Computed values

At the r2SCAN ΔSCF on r2SCAN+rVV10 geometries level, a surface Co atom (bonded to 9 Co, and to Si and Br of the adsorbate; 0.2 Å above the adsorbate-free surface's top heavy atom) beside reacted SiBr4 (split into BrSi (on Co) and 3 × Br (on Co)) on clean Co(0001) surface (coverage 1.19 per nm²) (remark: its lab check passed, but had no case like this; its calibration, in a metal, may not carry over; other products may be lower; about the mean of a spin-split line) shows a Co 2p3/2 core-level binding energy (CLBE, Fermi-level reference, aligned to one measured peak) of 778.28 eV.